DFT results

* bare Mo(110) slab, MoCl5 adsorbed on a full inhibitor layer of p-toluidine (bound by toluidine → C7H8N* + ½ H2; 2.0 per nm²), slab cell with a surface area of 1.54 nm²: optB88-vdW//r²SCAN+rVV10 (remark: not checked against measurements; the adsorbed precursor is ionized, so this holds only at about one per cell) E_ads of the molecule (negative = bound) -2.83 eV
* bare (001) face of TiSi2 in the C54 structure (Strukturbericht notation), tetrakis(dimethylamido)hafnium adsorbed on a full inhibitor layer of pyridine (bound by pyridine → C5H4N* + H*; 3.8 per nm²), less one molecule per cell,, slab cell with a surface area of 1.57 nm²: r²SCAN+rVV10 (remark: not checked against measurements; the slab has a lower form) E_ads of the molecule (negative = bound) -0.95 eV
* amorphous SiO2 with 4.1 OH/nm², Mo(CO)6 adsorbed on a full inhibitor layer of butanoic acid (bound by nPrCOOH + OH* → C4H7O2* + H2O; 3.4 per nm²), slab cell with a surface area of 1.45 nm²: ωB97M-V//r²SCAN+rVV10 (remark: not checked against measurements; one patch of a glass that a learned potential made; the slab has a lower form) E_ads of the molecule (negative = bound) -0.59 eV
* amorphous Al2O3 with 7.2 OH/nm², isopropoxodimethylaluminium adsorbed on a full inhibitor layer of acetylacetone (enol) (bound by Hacac + OH* → C5H7O2* + H2O; 3.6 per nm²), slab cell with a surface area of 1.11 nm²: ωB97M-V//r²SCAN+rVV10 (remark: not checked against measurements; one patch of a glass that a learned potential made; the slab has a lower form) E_ads of the molecule (negative = bound) -1.66 eV
* bare Ru(0001), tricarbonyl(2,3-dimethylbutadiene)ruthenium adsorbed, 1.01 nm² cell: rev-vdW-DF2//r²SCAN+rVV10 (remark: this method missed its lab check on desorption) E_ads of the molecule (negative = bound) -3.49 eV
* bare W(110) slab, pentakis(dimethylamido)tantalum adsorbed on a full inhibitor layer of (dimethylamino)trimethylsilane (bound by SiMe3(NMe2) → SiC5H14N* + ½ H2; 2.0 per nm²), slab cell with a surface area of 1.48 nm²: r²SCAN+rVV10 (remark: not checked against measurements) E_ads of the molecule (negative = bound) -0.63 eV
* amorphous Si3N4 with surface densities of 4.3 NH2 and 4.3 NH per nm², SiCl4 adsorbed, slab cell with a surface area of 1.16 nm²: r²SCAN+rVV10 (remark: not checked against measurements; includes a surface proton's move; one patch of a glass that a learned potential made; the slab has a lower form) E_ads of the molecule (negative = bound) -1.07 eV
* bare TiN(100) surface, MoCl5 adsorbed on a full inhibitor layer of aniline (bound by aniline → C6H6N* + ½ H2; 4.5 per nm²), less one molecule per cell,, slab cell with a surface area of 1.78 nm²: rev-vdW-DF2//r²SCAN+rVV10 (remark: not checked against measurements; the adsorbed precursor is ionized, so this holds only at about one per cell) E_ads of the molecule (negative = bound) -1.14 eV
* amorphous HfO2 with 6.7 OH/nm², HfCl4 adsorbed on a full inhibitor layer of pyrrole (bound by pyrrole + OH* → C4H4N* + H2O; 3.3 per nm²), slab cell with a surface area of 1.19 nm²: optB88-vdW//r²SCAN+rVV10 (remark: not checked against measurements; one patch of a glass that a learned potential made) E_ads of the molecule (negative = bound) -1.02 eV
* OH-terminated 4H-SiC(0001) (one OH per surface Si atom), tricarbonyl(trimethylenemethane)ruthenium adsorbed, slab cell with a surface area of 0.98 nm²: optB88-vdW//r²SCAN+rVV10 (remark: not checked against measurements; on the hexagonally stacked one of this polytype's two terraces) E_ads of the molecule (negative = bound) -0.59 eV
* amorphous TiO2 with 4.1 OH/nm², MoO2Cl2 adsorbed on a full inhibitor layer of ethanol (bound by EtOH + OH* → C2H5O* + H2O; 4.1 per nm²), less one molecule per cell,, slab cell with a surface area of 1.46 nm²: ωB97M-V//r²SCAN+rVV10 (remark: not checked against measurements; one patch of a glass that a learned potential made) E_ads of the molecule (negative = bound) -1.36 eV
* Cu2O(100) with 5.6 bridging OH per nm² (a model of copper's native oxide), carrying the product of O-H* + MoCl5 → O-MoCl4* + HCl, H2 adsorbed, slab cell with a surface area of 1.43 nm²: r²SCAN+rVV10 (remark: not checked against measurements) E_ads of the molecule (negative = bound) -0.13 eV
* bare Cu(111) slab, H2 adsorbed on a full inhibitor layer of methanethiol (bound by MeSH → CH3S* + ½ H2; 6.1 per nm²), slab cell with a surface area of 1.48 nm²: RPBE//r²SCAN+rVV10 (remark: r2SCAN+rVV10 missed its lab check on layers' densities and losses) E_ads of the molecule (negative = bound) 0.04 eV
* amorphous MoO3, OH coverage 4.1 nm⁻² (native MoOx model), tetraisopropoxohafnium adsorbed, slab cell with a surface area of 1.46 nm²: r²SCAN+rVV10 (remark: not checked against measurements; includes a rearrangement of the surface; one patch of a glass that a learned potential made) E_ads of the molecule (negative = bound) -2.01 eV